Calculated properties

When CuNaC2 (P4/mmm) is calculated with MACE-MPA-0 (machine-learned potential) (remark: without LO-TO splitting), the highest optical phonon frequency at Γ is 1886 cm⁻¹.